* Pt2ZnGa2 (P4/mbm), (100) surface, 13.9 Å film: r2SCAN work function φ 4.95 eV
* Sc3RhAl3Sn2, (10-10) slab, about 12 Å thick (on the ordered crystal's own axes), with Zr for the outermost Sc: PBEsol work function φ 3.81 eV
* Ru3CoAl4 (100) surface (I4/mmm), 6.2 Å film: PBEsol work function φ 4.84 eV
* RhNiCu2 (11-20) surface (R-3m), 6.4 Å film: PBEsol work function φ 4.61 eV
* YSiO (11-20) surface (R-3m), 9.4 Å film: PBEsol work function φ 3.49 eV
* half-Heusler MgPdSb (F-43m), (110) surface, 11.1 Å film: vdW-DF2 work function φ 4.33 eV
* Hf3Ru2Ir (110) surface (P4/mmm), 9.2 Å film: HSEsol (remark: doubtful) work function φ 4.49 eV
* TiIrZn2 (110) surface (F-43m), 6.5 Å film: HISS+SOC (remark: doubtful: the cell's symmetry or starting geometry may have kept it from a lower structure) work function φ 4.60 eV
* Zr4AuAg (110) surface (P4/mmm), 9.2 Å film: r2SCAN+D3(BJ) work function φ 3.79 eV
* Zr5C4N (001) surface (Immm), 16.4 Å film: r2SCAN work function φ 3.11 eV
* Ti2Ni (110) surface (Cmcm), 8.5 Å film: PBEsol work function φ 3.94 eV
* ordered In0.5Al0.5Se (100) surface (I4/mcm), 12.2 Å film: LDA work function φ 5.33 eV
* CaZnGe (10-10) surface (P-62m), 6.0 Å film: r2SCAN work function φ 3.06 eV
* Sc6Zn5Sn (010) surface (Cmmm), 7.1 Å film: LDA work function φ 3.95 eV
* Zr2AgIn (110) surface (P4/mmm), 8.8 Å film: vdW-DF-C09 work function φ 3.62 eV
* BaAg2Al2 (100) surface (P4/nmm), 9.2 Å film: PBEsol work function φ 3.38 eV
* YCuP, (11-20) slab, about 8 Å thick (on the ordered crystal's own axes): rev-vdW-DF2 work function φ 4.06 eV
* CsCl-type CaHg (110) surface (Pm-3m), 15.8 Å film: r2SCAN work function φ 3.20 eV
* B3PAsSb (010) surface (Cm), 5.1 Å film: PBEsol+D3(BJ) work function φ 5.26 eV
* ScPt2In, (110) film, about 7 Å thick, with Cd for the outermost In: v2-sregTM (remark: doubtful) work function φ 4.52 eV
* Ti2Al3, (100) film, about 8 Å thick ({110} on the underlying cubic axes), with Si for the outermost Al: LDA work function φ 3.81 eV
* Ca3Ag3As2Sb (10-10) surface (P-62m), 12.5 Å film: vdW-DF2 work function φ 2.87 eV
* Ir3RhIn4 (I4/mmm), (100) surface, 6.9 Å film: HSE06 work function φ 4.72 eV
* La2Pd6Al (10-10) surface (P-3m1), 9.9 Å film: HSE12s work function φ 3.12 eV
* CaCoSi (100) surface (P4/nmm), 17.4 Å film: LDA work function φ 3.49 eV
* VMo (110) surface (Fd-3m), 8.6 Å film: PBEsol work function φ 4.69 eV
* NbSn3S8, Ta substituting for Nb in a sheet, 1 in 4: rev-vdW-DF2 work function φ 6.02 eV
* Ta7Rh6 (R-3m), (10-11) surface, 8.8 Å film: r2SCAN work function φ 4.30 eV
* Mg6Y2Zr (11-20) surface (P6/mmm), 8.9 Å film: HSE06 work function φ 3.73 eV
* Mg4Rh5Zn (P4/mmm), (110) surface, 8.7 Å film: MS-PBEl work function φ 4.30 eV
* Ti5WGe2Si2 (010) surface (Cmmm), 6.5 Å film: optB88-vdW work function φ 3.91 eV
* MgGa2Al2 (100) surface (I4/mmm), 4.1 Å film: PBEsol+D3 work function φ 4.18 eV